DFT results

Formula & Symmetry & Case & Functional & Remark & Result & experimental value \\
\hline
Al$_6$Ge$_5$ & R-3c & - & r2SCAN meta-GGA & - & high-frequency dielectric constant ε$_∞$ (r2SCAN) 27.41 & - \\
Sb$_{10}$Se$_3$ & R-3m & - & r2SCAN meta-GGA & only rough, in a semimetal & principal plasma energy ratio ħω_p,mid/ħω_p,max 1 & - \\
SnRb$_2$O$_2$ & P2$_1$2$_1$2$_1$ & - & HSEsol & without LO-TO splitting & highest phonon wavenumber at q = 0 (without LO–TO splitting) 646 cm⁻¹ & - \\
delafossite copper gallium oxide & - & - & r2SCAN meta-GGA & - & lattice thermal conductivity κ$_a$ at 300 K from r2SCAN BTE calculations 23.43 W m-1 K-1; phonon thermal conductivity along b at 300 K from r²SCAN Boltzmann transport calculations 23.43 W m-1 K-1; c-axis lattice thermal conductivity at 300 K from the Boltzmann transport equation with r2SCAN 42.21 W m-1 K-1; phonon MFP at 50% of cumulative κ$_L$ at 300 K from the Boltzmann transport equation with r2SCAN 126.3 nm; isotropic average of the lattice thermal conductivity tensor at 300 K without isotopic disorder (phonon Boltzmann equation, r2SCAN meta-GGA) 30.21 W m-1 K-1; r2SCAN BTE 4ph share of heat-carrying phonon scattering at T = 300 K 14.7 % & - \\
CdSm$_3$N & Pm-3m & - & HSE06 hybrid DFT & - & volume 24 A^3/atom & - \\
FeSrTeO$_6$ & C2 & (11-1)-oriented surface & r2SCAN meta-GGA & - & surface energy per unit area 0.8 J m-2 & - \\
BiCaKCl$_6$ & P2$_1$ & temperature: 900, bands: hse06, carriers: electrons, doping: 19 & strained cells' levels (r²SCAN, without spin-orbit coupling) & - & conduction-band deformation potential 1.5 eV & - \\
orthorhombic Nd5CoTe2 & Pbam, no. 55 & - & r2SCAN meta-GGA & - & B$_0$ 53 GPa & - \\
Os$_4$BaSb$_{12}$ & Im-3 & - & r2SCAN meta-GGA & - & r.m.s. velocity on the Fermi surface 2.21 10⁵ m/s; a-axis plasma energy ħω_p 1.92 eV; ω$_p$,b 1.92 eV; c-axis plasma frequency 1.92 eV & - \\
Co$_7$Fe$_3$ & C2/m & (510)-oriented surface & r2SCAN meta-GGA & - & surface energy per unit area 2.5 J m-2 & - \\
Sb$_{10}$S$_3$ & R-3m & - & r²SCAN+D4 & - & volume 28 A^3/atom & - \\
CdSb2S4 & C2/m & - & r²SCAN+rVV10 & - & phonon MFP at 50% of cumulative κ$_L$ at 300 K from the Boltzmann transport equation with r2SCAN 21.0 nm; r2SCAN BTE 4ph share of heat-carrying phonon scattering at T = 300 K 6.7 % & - \\
Tb$_2$SbO$_2$ & I4/mmm & - & r2SCAN meta-GGA & - & formation enthalpy -3.0 eV/atom & - \\
CaCo2O4 & Pnma & - & HSE06 hybrid DFT & - & calculated minimum vertical gap between the valence and conduction bands 3.56 eV & - \\
double perovskite strontium copper tungstate & - & - & Boltzmann equation in r²SCAN+U & - & relative contribution of phonon coherences to the lattice thermal conductivity at 300 K (BTE, r2SCAN+U) 16.89 %; mean relative phonon linewidth at 300 K (BTE, r2SCAN+U) 4.23 % & - \\
Nb$_2$MgBi$_2$O$_9$ & I4/mmm & - & HSE06 hybrid DFT & - & calculated energy gap 2.9 eV & - \\
InGeO2 & R3m & - & r2SCAN meta-GGA & - & formation enthalpy -1.2 eV/atom & - \\
Bi$_2$Sr$_3$Te$_2$S$_4$ & R-3m & - & r²SCAN+rVV10 & - & formation enthalpy -1.5 eV/atom & - \\
LiGa3P2Se2 & Fmm2 & - & r2SCAN meta-GGA & - & formation enthalpy -0.7 eV/atom & - \\
CuAlTe$_2$ (copper aluminum telluride) & I-42d & - & r²SCAN+rVV10 & - & density 5.30 g cm⁻³; energy relative to competing phases -33 meV/atom; cohesive energy 3.60 eV/atom & density 5.5 g/cm³ (chalcopyrite) \\
CoTiZr & Pnma & (010)-oriented surface, nonmagnetic calculation & r2SCAN meta-GGA & - & work function Φ 4.0 eV & - \\
6H-perovskite MgBa$_3$Sb$_2$O$_9$ & - & - & r2SCAN meta-GGA & - & magnetization M 0.0 μB/atom & - \\
Ga$_7$ZnCa$_2$ & P-4m2 & - & r2SCAN meta-GGA & - & magnetization M 0.0 μB/atom & - \\
V$_3$AlO$_6$ & C2 & - & r²SCAN+U & - & shear modulus μ 74 GPa; Young modulus 192 GPa & - \\
Cu2SiS3 & Cmc21 & temperature: 600, carriers: electrons, doping: 19 & r2SCAN meta-GGA & - & n-type power factor anisotropy at 600 K (AMSET, best-axis peak over worst-axis value at the same doping) 2.1; peak n-type ZT at 600 K with an assumed lattice thermal conductivity 0.79; conduction-band deformation potential 3.2 eV; electronic dielectric constant supplied to AMSET 7.8; static dielectric constant ε$_s$ (AMSET input) 9.6; effective polar optical phonon energy 50 meV & - \\
Ga$_8$CoSc$_2$ & P4/mmm & (001)-oriented surface, nonmagnetic calculation & r2SCAN meta-GGA & - & surface energy per unit area 1.1 J m-2 & - \\
Ga$_2$Cu$_2$Er & I4/mmm & - & r2SCAN meta-GGA & - & a* minus b* in the CIE L*a*b* colour space -17.3 & - \\
ordered Ag$_2$Te$_{0.5}$Se$_{2.5}$ & I4/m & - & r²SCAN+rVV10 & - & magnetization M 0.0 μB/atom & - \\
TaMn2B4 & Immm & - & r2SCAN meta-GGA & - & density 8.99 g cm⁻³; energy relative to competing phases -13 meV/atom; cohesive energy 6.20 eV/atom; total density of states (TDOS) at E$_F$ 0.24 per eV per atom & - \\
SnGa$_4$Sb$_2$Te & I-4 & - & HSEsol & - & volume 29 A^3/atom & - \\
Zn3BeS4 & R3m & - & r2SCAN meta-GGA & - & calculated minimum vertical gap between the valence and conduction bands 3.17 eV & - \\
CrB-type scandium monosilicide & - & wavelength: 190, thickness: 10 & r2SCAN meta-GGA & - & b* -4; C*$_{ab}$ 4; solar absorptance α$_s$ (flat surface) 50 %; visible light transmittance of a film 10 nm thick 32 %; spectral bandwidth of optical hyperbolicity 0.42 eV; polarization-dependent reflectance difference (190 nm) 4 points & - \\